HSE06 hybrid DFT run on hexagonal PtSiZr(10-10) slab [P6_3mc], 14.6 Å film finished: calculated band gap = 0.0 eV
PET-OMAD-S (machine-learned potential) run on trigonal La3NiPd2Sn3 [P31m], Ga-for-Sn substitution, 1 in 9 finished: substitution energy = 0.4 eV
r2SCAN meta-GGA run on tetragonal FFeO3Sr2 [I4mm], neutral F monovacancy, 28-atom cell, from the pure elements finished: formation energy = 6.2 eV
r2SCAN meta-GGA run on hexagonal AlC2Nb4Zn [P-6m2], P-for-C substitution, 1 in 8 finished: lattice constant a = 3.170 Å, lattice constant c = 13.74 Å, mean distance from the doped site to its 6 nearest neighbours = 2.329 Å, change in volume per atom = 2.438 %
DFT (PBEsol) run on orthorhombic PdRu5Zr6 [Immm] finished: lowest optical phonon at the zone centre (negative if imaginary) = 85.56 cm⁻¹
HSE06 hybrid DFT run on hexagonal BiK4Rb2Sb [P-6m2] finished: calculated widest gap near the Fermi level = 0.483 eV, calculated gap between filled and empty levels = 0.483 eV
rVV10 run on orthorhombic B4Mg [Pnma], Bi-for-Mg substitution, 1 in 8 (remark: doubtful: it includes the strain energy of another functional's geometry) finished: substitution energy = 4.9 eV
r2SCAN meta-GGA run on tetragonal Mo3Pt2W3 [P-4m2], neutral Pt monovacancy (next to 4 Mo and 8 W), 32-atom cell finished: mean outward shift of the defect site's first shell of neighbours = -0.045 Å, largest shift of a host atom = 0.063 Å